Calculated properties

* O in an interstitial site at the interface between NiSi<sub>2</sub>(001) and the Si(001) substrate, 0.84 × 10¹⁴ atoms per square centimeter: r2SCAN (remark: an idealized interface; this method failed its lab check) segregation energy from bulk Si -0.16 eV, segregation energy E<sub>seg</sub> from the NiSi<sub>2</sub> interior -1.83 eV, electron Schottky barrier height shift, doped minus undoped 0.04 eV
* C54-TiSi<sub>2</sub>(311) contact on Si(111) with W_Ti at the interface, 1.3 × 10¹⁴ atoms per square centimeter: HSE06 (remark: a nearly equal site gives another shift; the contact is strongly strained; an idealized interface; the same calculation in r2SCAN failed its lab check) E<sub>interface</sub> − E<sub>bulk</sub>(C54-TiSi<sub>2</sub>) of the dopant 0.16 eV